{"formula": "Ir2CuZn3", "sg": "Cmmm", "xc": "r2SCAN", "average DOS within approximately ±0.2 eV of the Fermi level [states/eV per atom]": 0.176}
{"formula": "ZrCoNiZn", "sg": "F-43m", "case": "uniaxial [111] strain of +1%, laterally clamped", "xc": "MS-B86bl", "average DOS within approximately ±0.2 eV of the Fermi level [states/eV per atom]": 0.847, "Fermi-surface average of vF [10⁵ m/s]": 2.936}
{"formula": "BaCaZnCd", "sg": "F-43m", "xc": "HSE06", "average DOS within approximately ±0.2 eV of the Fermi level [states/eV per atom]": 0.639, "Fermi-surface average of vF [10⁵ m/s]": 5.172}
{"formula": "YPb2", "sg": "Cmcm", "case": "+1.5% biaxial strain in the (100) plane", "xc": "vdW-DF3-opt2", "remark": "doubtful", "average DOS within approximately ±0.2 eV of the Fermi level [states/eV per atom]": 0.496}